Simulation summary

AlN(10-10), with one F on each top Al and one H on each top N, O atom (bonded to Mo; one of 2 alike) of intact adsorbed MoO2Cl2, coverage 1.08 per nm² | r2SCAN ΔSCF on r2SCAN+rVV10 geometries (remark: its lab check passed, but had no case like this) | O 1s BE (vs. E_vac of the adsorbate-free surface, one-point calibration to experiment) 537.09 eV
fluorinated m-HfO₂(001) with 7.6 bridging F/nm², O atom (bonded to H and C; donating an H bond to O) of intact adsorbed acetic acid, coverage 0.95 per nm² | r2SCAN ΔSCF on r2SCAN+rVV10 geometries (remark: its lab check passed, but had no case like this; one of several forms of this termination; the surface is metastable, as it has a lower form) | O 1s BE (vs. E_vac of the adsorbate-free surface, one-point calibration to experiment) 539.28 eV | O 1s chemical shift referenced to the substrate's own O 1s line 2.84 eV | O 1s initial-state shift vs. the substrate line 1.27 eV | core-hole screening contribution to the O 1s BE shift relative to the substrate signal 1.57 eV
clean hexagonal La₂O₃(0001), O atom (in C5H7O2; bonded to C, and to 3 La of the surface) of reacted acetylacetone (enol) (split into C5H7O2 (on La) and H (on O)), coverage 0.83 per nm² | r2SCAN ΔSCF on r2SCAN+rVV10 geometries (remark: its lab check passed, but had no case like this; other products may be lower; a little less sure, as it converged slowly) | O 1s BE (vs. E_vac of the adsorbate-free surface, one-point calibration to experiment) 536.15 eV
hydroxylated (0001) surface of α-Al₂O₃ with a bridging OH density of 15.3 nm⁻², O atom (bonded to C and Ti; accepting an H bond from O; one of 4 alike) of intact adsorbed Ti(OEt)4, coverage 0.73 per nm² | r2SCAN ΔSCF on r2SCAN+rVV10 geometries (remark: its lab check passed, but had no case like this) | O 1s BE (vs. E_vac of the adsorbate-free surface, one-point calibration to experiment) 535.87 eV | O 1s chemical shift referenced to the substrate's own O 1s line 1.63 eV | O 1s initial-state shift vs. the substrate line 1.91 eV | core-hole screening contribution to the O 1s BE shift relative to the substrate signal -0.28 eV
β-Si₃N₄(0001) (6.0 OH/nm², 6.0 NH/nm²), surface O atom (bonded to Si, and to B of the adsorbate; accepting 2 H bonds from N; 0.1 Å below the adsorbate-free surface's top heavy atom) beside intact adsorbed BCl3, coverage 0.67 per nm² | HSE06 ΔSCF on r2SCAN+rVV10 geometries (remark: its lab check passed, but had no case like this; the surface is metastable, as it has a lower form; a bond of the surface opens) | O 1s BE (vs. E_vac of the adsorbate-free surface, one-point calibration to experiment) 537.23 eV
amorphous HfO2 between TiN(111) electrodes with 5.2 more O per nm², O atom (bonded to 3 Hf at 2.02 to 2.17 Å; 3.8 Å into the amorphous HfO2 from the electrode's outer plane) in a stack | r2SCAN ΔSCF (remark: atoms' shifts narrowly missed their lab check; one small model of the interface; the stack has a lower, rebuilt form; the oxide's binding energies are probably too high) | O 1s XPS peak position in binding energy (E_F = 0, calibrated to one measured peak) 531.60 eV
hydroxylated rutile SnO2(110), with 4.7 terminal OH and 4.7 bridging OH per nm², O atom (in CH3O3S; bonded to S; accepting an H bond from O; one of 2 alike) of the adsorbed product of the step OH* + MeSO3H → O3SMe* + H2O, coverage 0.78 per nm² | HSE06 ΔSCF on r2SCAN+rVV10 geometries (remark: its lab check passed, but had no case like this; the product may have lower forms) | O 1s BE (vs. E_vac of the adsorbate-free surface, one-point calibration to experiment) 537.05 eV | O 1s chemical shift referenced to the substrate's own O 1s line 1.01 eV
SiO₂(101) (α-cristobalite, OSiMe3: 2.4 nm⁻², OH: 2.4 nm⁻²), surface O atom (bonded to H and Si, and to Nb of the adsorbate; 3.3 Å below the adsorbate-free surface's top heavy atom) beside intact adsorbed NbCl5, coverage 0.61 per nm² | PBEsol ΔSCF on r2SCAN+rVV10 geometries (remark: its lab check passed, but had no case like this; one of several forms of this termination) | O 1s BE (vs. E_vac of the adsorbate-free surface, one-point calibration to experiment) 538.50 eV | O 1s chemical shift referenced to the substrate's own O 1s line 1.28 eV
Cu(111) (clean surface), O atom (in C4CoO4; bonded to C; O-C 1.16 Å; one of 6 alike) of reacted Co2(CO)8 (split into 2 × C4CoO4 (on Cu)), coverage 1.14 per nm² | RPBE ΔSCF on r2SCAN+rVV10 geometries (remark: its lab check passed, but had no case like this; other products may be lower) | O 1s core-level binding energy (CLBE, Fermi-level reference, aligned to one measured peak) 531.80 eV
bare Ta(110), O atom (bonded to H and C, and to 2 Ta of the surface) of intact adsorbed EtOH, coverage 0.81 per nm² | PBEsol ΔSCF on r2SCAN+rVV10 geometries (remark: at best metastable, as a reacted form is lower) | O 1s core-level binding energy (CLBE, Fermi-level reference, aligned to one measured peak) 533.81 eV
wurtzite ZnO(10-10) face after fluorination to 11.9 F atoms per nm², O atom (bonded to H and C, and to Zn of the surface; donating an H bond to F) of intact adsorbed iPrOH, coverage 0.75 per nm² | r2SCAN ΔSCF on r2SCAN+rVV10 geometries (remark: its lab check passed, but had no case like this; the surface is metastable, as it has a lower form; a bond of the surface opens) | O 1s BE (vs. E_vac of the adsorbate-free surface, one-point calibration to experiment) 539.74 eV | O 1s chemical shift referenced to the substrate's own O 1s line 2.56 eV | O 1s initial-state shift vs. the substrate line 0.80 eV | core-hole screening contribution to the O 1s BE shift relative to the substrate signal 1.76 eV
hydroxyl-covered monoclinic ZrO₂(-111) with a bridging OH density of 4.5 × 10¹⁴ cm⁻², surface O atom (bonded to H and Zr, and to Si of the adsorbate; 0.9 Å above the adsorbate-free surface's top heavy atom) beside intact adsorbed SiCl4, coverage 0.75 per nm² | r2SCAN ΔSCF on r2SCAN+rVV10 geometries (remark: its lab check passed, but had no case like this; partly dissociated, with a bond stretched by over 18%; a bond of the surface opens) | O 1s BE (vs. E_vac of the adsorbate-free surface, one-point calibration to experiment) 537.26 eV | O 1s chemical shift referenced to the substrate's own O 1s line 2.60 eV | O 1s initial-state shift vs. the substrate line 1.20 eV | core-hole screening contribution to the O 1s BE shift relative to the substrate signal 1.40 eV
clean Si₀.₅Ge₀.₅(100)-p(2×2) with buckled dimers, O atom (bonded to H and C) of intact adsorbed HCOOH, coverage 0.82 per nm² | HSE06 ΔSCF on r2SCAN+rVV10 geometries (remark: one random arrangement of the alloy; less sure, as electrons probably drifted into a level that the hole pulls down) | O 1s BE (vs. E_vac of the adsorbate-free surface, one-point calibration to experiment) 538.96 eV
bare θ-TaN(0001), ending in Ta, O atom (in C2H5O; bonded to C, and to 3 Ta of the surface) of reacted EtOH (split into C2H5O (on Ta) and H (on Ta)), coverage 1.12 per nm² | PBEsol ΔSCF on r2SCAN+rVV10 geometries (remark: its lab check passed, but had no case like this; the surface is metastable, as it has a lower form; other products may be lower) | O 1s core-level binding energy (CLBE, Fermi-level reference, aligned to one measured peak) 532.74 eV
OH-terminated amorphous Ta₂O₅ (4.7 OH nm⁻²), surface O atom (bonded to Ta, and to Zr of the adsorbate; accepting an H bond from O; 1.2 Å below the adsorbate-free surface's top heavy atom) beside the adsorbed product of the step O-H* + Zr(NMe2)4 → O-Zr(NMe2)3* + HNMe2, coverage 0.79 per nm² | r2SCAN ΔSCF on r2SCAN+rVV10 geometries (remark: its lab check passed, but had no case like this; one small patch, and a learned potential made the glass; the surface is metastable, as it has a lower form; the product may have lower forms) | O 1s BE (vs. E_vac of the adsorbate-free surface, one-point calibration to experiment) 534.64 eV | O 1s chemical shift referenced to the substrate's own O 1s line -0.59 eV | O 1s initial-state shift vs. the substrate line -0.55 eV | core-hole screening contribution to the O 1s BE shift relative to the substrate signal -0.04 eV
clean bixbyite In₂O₃(111) surface, O atom (bonded to C, and to 2 In of the surface) of intact adsorbed HCOOH, coverage 0.56 per nm² | r2SCAN ΔSCF on r2SCAN+rVV10 geometries (remark: at best metastable, as a reacted form is lower; a bond of the surface opens) | O 1s BE (vs. E_vac of the adsorbate-free surface, one-point calibration to experiment) 535.82 eV | O 1s chemical shift referenced to the substrate's own O 1s line 0.88 eV | O 1s initial-state shift vs. the substrate line 0.08 eV | core-hole screening contribution to the O 1s BE shift relative to the substrate signal 0.80 eV